DFT results

r²SCAN+rVV10 gives C2H2CdClN3 in C2/c a number of electrons in occupied 4d states per Cd atom of 10, a band center ε_4d − E_VBM of occupied Cd states of -6.46 eV, a number of electrons in occupied 2p states per C atom of 2.8, a band center ε_2p − E_VBM of occupied C states of -4.36 eV, a number of electrons in occupied 2p states per N atom of 3.4 and a band center ε_2p − E_VBM of occupied N states of -3.85 eV.
DFT-r2SCAN gives Ca3Th2UN6 in C2/m a number of electrons in occupied 5f states per U atom of 2.6, a mean energy of the filled uranium 5f states measured from the Fermi level of -2.26 eV, a number of electrons in occupied 2p states per N atom of 4.1 and a mean energy of the filled nitrogen 2p states measured from the Fermi level of -3.55 eV.